Calculated properties

Rh(acac)(cod)/O3 thermal ALD process for Rh on Rh(100), doses: 10 Pa for 2 s then 100 Pa for 10 s, with 5 s purges, acac: acetylacetonate, cod: 1,5-cyclooctadiene | a mean-field microkinetic model on RPBE//rev-vdW-DF2 (worse than guessing on published processes) (remark: this model missed its lab check; the model has no sink for the precursor's carbon, so any that stays limits growth; saturation is unsure, as dense layers rebuild the surface; no growth of Rh, with solid RhO2 favoured; that may be false, as this functional puts deposition too far uphill) | net Rh GPC at 100 °C 0.00 atoms/nm²